DFT results

Crystal, Space group, Case, Method, Remark, Result
rhombohedral MnBi2Se2Te2, "R3m, No. 160", +1% isotropic strain within the (0001) plane, rev-vdW-DF2, -, volume 29.0 Å³ per atom
trigonal gallium indium phosphide (Ga2InP3), "P3m1, No. 156", -1.5% isotropic strain within the (0001) plane, HSE06@PBE, -, calculated band gap 1.84 eV
cubic intermetallic Pd2AgRu, "Fm-3m, No. 225", -, PBE, -, formation energy 0.35 eV per atom
MoNiSi, F-43m, -, SevenNet-l3i5 (machine-learned potential), without LO-TO splitting, highest zone-center phonon 412 cm⁻¹